Calculated properties

Q: What does r²SCAN+rVV10 give for an unsupported (011) nanosheet comprising 8 cationic layers of m-ZrO$_2$ (P21/c) (adsorbate density 5 H$_2$O/38 Å² on each face) (remark: not checked against measurements)?
A: The ⟨d$_{bond}$⟩ in cation layer 1 from the surface (both faces averaged) is 2.146 Å, the ⟨d$_{bond}$⟩ in cation layer 2 from the surface (both faces averaged) is 2.137 Å, the ⟨d$_{bond}$⟩ in cation layer 3 from the surface (both faces averaged) is 2.140 Å and the ⟨d$_{bond}$⟩ in cation layer 4 from the surface (both faces averaged) is 2.137 Å.

Q: What does r²SCAN+rVV10 give for a free-standing (101) slab of tetragonal (P42/nmc) Hf$_{0.5}$Zr$_{0.5}$O$_2$ with 2 cation layers (indices based on a 3.6 × 3.6 × 5.2 Å unit cell, layered Hf/Zr ordering, bare surfaces) (remark: not checked against measurements)?
A: The average bond length in cation layer 1 from the surface with the higher vacuum level is 2.166 Å and the average bond length in cation layer 2 from the surface with the higher vacuum level is 2.167 Å.

Q: What does r²SCAN+rVV10 give for a freestanding HfO$_2$ membrane with (101) faces and 8 cation layers, derived from the polar oIII polymorph (Pca2_1) (polar axis ∥ c, biaxial strain ε = +3%, uncapped) (remark: not checked against measurements; it may have no barrier to the lower form; only metastable)?
A: The average bond length d$_{avg}$ in cation layer 1 counted from the face on the positive side of the polarization is 2.032 Å, the average bond length d$_{avg}$ in cation layer 2 counted from the face on the positive side of the polarization is 2.119 Å, the average bond length d$_{avg}$ in cation layer 3 counted from the face on the positive side of the polarization is 2.127 Å, the average bond length d$_{avg}$ in cation layer 4 counted from the face on the positive side of the polarization is 2.119 Å, the average bond length d$_{avg}$ in cation layer 5 counted from the face on the positive side of the polarization is 2.127 Å and the average bond length d$_{avg}$ in cation layer 6 counted from the face on the positive side of the polarization is 2.157 Å.